DFT results

RbLi3Lu2O5 (Cmcm)
functional: DFT-HSE06
electronic contribution to the dielectric constant: 3.22
lowest optical phonon frequency at Γ: 37 cm-1
maximum zone-center phonon frequency with LO-TO splitting: 683 cm-1